According to r2SCAN, a La$_{2}$BiO$_{2}$(103) slab (No. 139) has a work function of 2.81 eV.

According to band alignment in G0W0 (on r2SCAN's bands), the (0001) surface of CdI (P-3m1) has an IP (G0W0) of 6.75 eV, an electron affinity χ at the G_0W_0 level of 3.84 eV, a height of the G0W0 conduction band minimum above the proton reduction level at pH 7 of 0.19 eV, a hole driving force for water oxidation (G0W0, pH 7) of 1.49 eV and a lower of the G0W0 driving forces for HER and OER on the most stable facet at pH 7 of 0.19 eV.

At the r2SCAN level, BaWTeO5F2 (P21/c) shows a r2SCAN high-frequency relative permittivity of 3.73.

According to r2SCAN, Fe3Ir5 (Cmmm) has a calculated band gap of 0.00 eV.

At the r2SCAN level, Hf5C4N (Immm) shows an incompressibility of 253 GPa.

According to r2SCAN, SrMg$_{2}$Au$_{4}$ (No. 139) has a mean formation energy of a set of vacancies of 0.92 eV.

According to r2SCAN, NaCl-type ScC has a formation enthalpy of -0.25 eV atom⁻¹.

At the r2SCAN level, the (100) surface of luzonite-type In3GaAs4 (P-43m) (remark: on (100), next to As and In) shows a r2SCAN activation energy for H$_{2}$ dissociation from the gas phase of 0.775 eV, a final-state energy for H$_{2}$ dissociation onto adjacent sites (r2SCAN) of 0.00 eV and a DFT-r2SCAN transition-state energy for bond cleavage in H$_{2}$ of 0.77 eV.

In experiments on Ca2Si (Pnma), the density is 2.17 g/cm³ (PbCl2 type). According to r2SCAN+rVV10, orthorhombic Ca2Si (Pnma) has a ρ of 2.20 g cm⁻³, an energy relative to competing phases of -44 meV/atom and an atomization energy per atom of 3.64 eV atom⁻¹.

According to r2SCAN+rVV10, TlCuHfSe$_{3}$ (No. 62) has a ρ of 7.83 g cm⁻³, an energy relative to competing phases of 9 meV/atom and an atomization energy per atom of 4.53 eV atom⁻¹.

At the r2SCAN+rVV10 level, NbSeS (No. 58) shows a mean atomic volume of 21.0 Å3/atom.

According to r2SCAN, a Ca$_{3}$Pd$_{2}$Ga$_{9}$(013) slab (No. 71) has an E$_{surf}$ of 1.05 J m⁻².

At the r2SCAN level, a Zr$_{2}$AuZn$_{16}$(0001) slab (No. 160) shows an E$_{surf}$ of 1.17 J m⁻².

At the HSE06 level, In11TiW12O48 (Cmmm) (remark: the magnetic order is undecided) shows a maximum atomic magnetic moment μ$_{max}$ of 0.62 μB, a magnetic polarization J of 0.01 T and an energetic preference for ferromagnetism over the lowest-lying alternative ordering of -1 meV per magnetic atom.

According to the Wannier-Mott model (on r2SCAN's masses and permittivity), ordered Sn$_{0.5}$Ge$_{0.5}$Se (No. 26) (remark: by the Wannier-Mott model) has a calculated excitonic binding energy entering the optical bandgap of 0.01 eV.

At the band alignment in G0W0 (on r2SCAN's bands) level, an ordered BeTe$_{0.5}$Se$_{0.5}$(110) slab (No. 122) shows an IP (G0W0) of 6.78 eV and a G0W0 electron affinity of the most stable surface of 3.19 eV.